First-principles data

When a free-standing (101) film of 8 cation layers cut from polar orthorhombic (Pca21) Hf0.5Zr0.5O2 (polar axis c, Hf and Zr in alternate planes, with 4 H2O taken up on each face per 37 Å² cell) is calculated with r²SCAN+rVV10 (remark: not checked against measurements; it may have no barrier to the lower form; only metastable), the ⟨d_M–O⟩ for μ_3-O at the negative polar surface is 2.10 Å, the avg. O Bader charge (bound to 3 cations, negative polar face) is -1.31 e, the ⟨d(M–OH)⟩ for OH bound to 1 cation on the P− face is 2.08 Å, the average QTAIM charge of OH with 1 cation neighbor at the surface with negative polarization charge is -0.67 e, the d_avg(OH–cation) for 2-fold coordination at the negative polar surface is 2.15 Å and the mean q_Bader of OH bound to 2 cations (P− surface) is -0.69 e.

We ran r²SCAN+rVV10 on a free-standing (011̄2)-cut membrane of corundum-structured Al₂O₃ (R3̄c) comprising 14 cationic layers (Miller indices referred to a 4.8 × 4.8 × 13.0 Å cell, clean surface) (remark: not checked against measurements) and found that its ⟨M–O⟩ bond length of 3-coordinated surface O atoms is 1.84 Å, its Bader partial charge averaged over surface oxygen atoms bridging 3 cations is -1.65 e, its ⟨M–O⟩ bond length of 4-coordinated surface O atoms is 1.93 Å and its Bader partial charge averaged over surface oxygen atoms bridging 4 cations is -1.68 e.